Simulation summary

MS2 predicts that monoclinic Ga2AlBAs4 in Pm (-0.75% uniaxial strain along [100]) has an orientationally averaged effective hole mass (harmonic average) of 0.177 m0.
PBEsol gives an ultrathin sheet of HgBr2 (mercuric bromide) (remark: doubtful) an orientationally averaged effective hole mass (harmonic average) of 1.075 m0.